Simulation summary

## In-Ga-O in the amorphous phase (In:Ga at. ratio 1:1), Ga atom (bonded to 5 O at 1.88 to 2.04 Å) (the higher in coupling of 2 such), defect-free, melt-quenched sample 3
LAK on r²SCAN geometries results
remark: such values missed their lab check; a learned potential made the glass
C_Q(⁷¹Ga): 14.4 MHz

## amorphous InGaZnO4, Ga atom (neighbours O at 1.89, 1.94, 1.97 and 2.00 Å; H at 1.59 Å; nearest metal Ga at 2.79 Å; 1.59 Å from the defect) at interstitial H (charge -1; as H on metal; nearest metals Ga at 1.6 Å, Zn at 1.8 Å, Ga at 2.9 Å, In at 3.0 Å and Ga at 3.2 Å)
r²SCAN results
remark: not checked against measurements; a learned potential made the glass; usually not the lowest form at this charge; without the cell's charged background, about 0.2 eV higher per unit of positive charge; with the core hole its sign may differ
initial-state Ga 1s core-level binding energy shift relative to the Ga average in the defect-free film: 0.07 eV
initial-state contribution to the Ga 1s binding energy shift, referenced to the same atom with no defect present: -0.56 eV

## H-occupied O vacancy in amorphous In-Zn oxide with In:Zn = 1:3, charge: -1, H–Zn bonds: 1.70 Å and 1.89 Å, nearest O to H: 2.78 Å
r²SCAN results
remark: a learned potential made the glass; this method's wavenumbers just missed their lab check
ω_max of H (harmonic): 1301 cm⁻¹
Bader atomic charge of H: -0.48 e

## Ru(acac)2(CO)2 adsorbed on Ru(10-15), acac: acetylacetonate
detailed balance with unit sticking on optB88-vdW//rev-vdW-DF2 results
remark: the same calculation in rev-vdW-DF2 missed its lab check on binding energies; some starts fell apart, so it may be short-lived
log10 of the desorption rate constant in s⁻¹ at 200 °C: -14.9
log10 of the desorption rate constant in s⁻¹ at 300 °C: -8.6
log10 of the desorption rate constant in s⁻¹ at 400 °C: -4.2

## the aqueous cleavage of the Ge-Si bond of GeH(OH)2-SiH3 (a cluster model of SiGe) by OH⁻, 3 further explicit waters, etchant at 1 mol/L, associative path
ωB97M-V/C-PCM//B3LYP-D4 results
remark: this method missed its lab check; the change with temperature is unreliable; ωB97M-V's barriers for Ge and SiGe are far above those from measured etch rates
log₁₀(k_TST/s⁻¹) per bond (80 °C, [etchant] = 1 M): 0.8

## α-cristobalite SiO2 (101) with silanol number αOH = 4.9 nm⁻² (single silanols), surface O atom (bonded to H and Si, and to Hf of the adsorbate; level with the adsorbate-free surface's top heavy atom) beside the adsorbed product of the step O-HfCl3* + HCOOH → O-HfCl2(O2CH)* + HCl (earlier: HfCl4 binds at O-H and loses Cl as HCl), adsorbed at a surface density of 0.61 × 10¹⁴ per cm²
HSE06 ΔSCF on r²SCAN+rVV10 geometries results
remark: its lab check passed, but had no case like this; the product may have lower forms
O 1s core-level binding energy (CLBE, from the surface's pre-adsorption vacuum level, aligned to one measured peak): 539.58 eV
binding energy offset of the oxygen 1s photoemission peak from the substrate's own peak: 1.63 eV

## 4H-SiC [P63mc], N on C's site next to P on C's site, 4H polytype, charge +1, spin 1/2, on the hexagonal site of C and the hexagonal site of C, about C1 symmetry, nucleus: C with 4 Si at 1.87 to 1.89 Å, 3.26 Å from the atom with the most spin
DD-PBE0 on HSE06 geometries results
remark: sensitive to the k-mesh
atomic spin population (Voronoi partitioning): 0.028 electrons

## otherwise H-covered Si(110), reaction GeH3CH3(g) → GeH2CH3* + H* (dissociative adsorption) at two bonded surface atoms (bare Si and bare Si), 1.25 nm² cell
HSE06-D3(BJ)//r²SCAN+rVV10 with a CCSD(T) cluster correction results
remark: not checked against measurements
energy of adsorption before reaction, with negative values for bound states: -0.52 eV
reaction energy with the separated reactants as the zero of energy, to the product: -2.49 eV

## adsorbate-free W (110) facet, O atom (bonded to 3 W of the surface; one of 3 alike) of reacted O3 (split into 3 × O (on W)), adsorbed at a surface density of 0.88 × 10¹⁴ per cm²
r²SCAN on r²SCAN+rVV10 geometries results
remark: other products may be lower
Bader atomic charge q(O) in the electronic ground state: -1.14 e
QTAIM charge of O in the presence of the core hole, including the hole's charge: -0.77 e
increase in the adsorbate's Bader electron population with the core hole (an overestimate of the charge transfer): 0.64
spread of the O 1s initial-state shifts across like atoms (highest minus lowest): 0.11 eV

## electron-impact ion-pair formation from gas-phase Hf(NH2)3 yielding Hf(NH2)2⁺ and NH2⁻
ωB97M-V//ωB97X-D3(BJ) results
remark: not checked against measurements
thermochemical threshold Eth(0 K): 9.94 eV

## dissociation of adsorbed CHCHCHO into adsorbed CCHCHO and H on Cu(111)
harmonic transition-state theory on r²SCAN+rVV10//rev-vdW-DF2 results
remark: the same calculation in rev-vdW-DF2 missed its lab check on barriers
log10 of the forward rate constant in s⁻¹ at 200 °C: 3.8
log10 of the forward rate constant in s⁻¹ at 300 °C: 5.5
log10 of the forward rate constant in s⁻¹ at 400 °C: 6.6
log10 of the backward rate constant in site⁻¹ s⁻¹ at 300 °C and unit coverages: 7.3

## N at the Σ5 (001) twist grain boundary in fcc Rh, interstitial, 2.77 solute atoms per nm²
LAK + Landauer transport results
remark: the same calculation in r2SCAN missed its lab check on pure metals' clean boundaries; may not be converged
added area-specific resistance vs. the undoped boundary: 0.069 fΩ m²
areal resistance: 0.444 fΩ m²
mean electron reflection probability: 51.6 %
Landauer–Büttiker conductance per unit area: 1.161 ×10¹⁵ S/m²

## acac adsorbed on Si-terminated CoSi2(111) precovered with 4.0 Si per nm², 1.49 nm² cell, acac: acetylacetonate
rev-vdW-DF2 results
remark: this method missed its lab check on clean surfaces; the surface itself rearranges
formation energy E_f with respect to gaseous CH4, H2O and H2: 3.99 eV

## bare m-HfO2(-111) surface, F atom (bonded to 2 Hf of the surface) of reacted F2 (split into 2 × F (on Hf)), adsorbed at a surface density of 0.76 × 10¹⁴ per cm²
r²SCAN ΔSCF on r²SCAN+rVV10 geometries results
remark: not checked against measurements; other products may be lower
F 1s core-level shift with respect to F bound to another F in gaseous F2: -6.87 eV
initial-state contribution to the F 1s core-level shift relative to F bonded to F in gas-phase F2: -3.78 eV
final-state contribution to the F 1s core-level shift relative to F bonded to F in gas-phase F2: -3.09 eV

## CH3CHCHC* dissociation to CH2CHCHC* + H* on the RhAl(110) surface exposing both Al and Rh
RPBE//rev-vdW-DF2 results
remark: the barrier may be far too high, as the path may not begin at the reactant's lowest pose
activation energy from the adsorbed reactant: 0.89 eV

## gas-phase reaction TiCp2(OH)2 → TiCp2(OH) + OH
ωB97M-V//PBE0-D3(BJ) results
remark: not checked against measurements; unsure, as CCSD(T) disagrees
bond dissociation enthalpy at 298 K: 307.7 kJ/mol
ΔGr at 298 K and 1 bar: 256 kJ/mol
ΔGr at 500 K and 1 bar: 221 kJ/mol
ΔGr at 700 K and 1 bar: 186 kJ/mol